slab model of the orthorhombic Pca21 Hf₀.₅Zr₀.₅O₂ (010) surface (free-standing, 6 cation layers), polar axis c, Hf and Zr in alternate planes, at -3% biaxial strain, bare | one-shot HSE06 on r2SCAN+rVV10 orbitals and geometries (remark: not checked against measurements) | specific surface energy (mean of both faces, relative to the equally strained crystal): 1.8 J m-2 | excess energy over the strain-free bulk monoclinic polymorph (P21/c): 621.5 meV per cation | bulk energy change from the unstrained monoclinic (P21/c) phase to the parent crystal at the slab's strain: 148.8 meV per cation
freestanding (001)-oriented monoclinic HfO₂ (P21/c) thin film with a thickness of 3 cation layers, bare | HSE06 on r2SCAN+rVV10 geometries (remark: not checked against measurements; it may have no barrier to the lower form; only metastable) | specific surface energy (mean of both faces): 1.8 J m-2 | ΔE vs. bulk monoclinic (P21/c): 1004.4 meV per cation | absolute vacuum-level difference between the two surfaces: 0.23 eV
freestanding (110)-oriented monoclinic ZrO₂ (P21/c) thin film with a thickness of 8 cation layers, with 5 H2O taken up on each face per 39 Å² cell | r2SCAN+rVV10 (remark: this method missed its lab check) | specific surface energy (mean of both faces, relative to the crystal and free H2O at 0 K): -0.9 J m-2 | adsorption energy per H₂O relative to the bare film (negative if favorable): -1.253 eV